| formula | space group | case | theory | wavenumber of the lowest-lying optical phonon at the Brillouin zone centre (negative if imaginary) [cm⁻¹] |
|---|---|---|---|---|
| GeSn2 | P3m1, trigonal | +1.5% uniaxial strain along [0001] | SevenNet-0 (machine-learned potential) | 19.87 |
| PtSnSeS2 | C2/m | -2.25% biaxial strain in the (010) plane, other dimensions held | r2SCAN+rVV10 | 31.15 |